Calculated properties

α-cristobalite SiO2(101) with 4.9 single silanols per nm², band of the antisymmetric deformation of CH3 bonded to C (4 modes per cell) at the reacting site after the step O-H* + Ru(EtCp)(dmpd) → O-Ru(dmpd)* + EtCpH (dmpd = 2,4-dimethylpentadienyl), 1.6 nm² cell
functional: r²SCAN+rVV10
remark: such values missed their lab check in r2SCAN+rVV10; the product may have lower forms
harmonic wavenumber of the lowest mode in the band: 1458 cm⁻¹
harmonic frequency ω of the band's highest-frequency mode: 1479 cm⁻¹
harmonic vibrational frequency for an electric field normal to the surface: 1476 cm⁻¹
harmonic wavenumber ν̃ probed by an in-plane electric field: 1468 cm⁻¹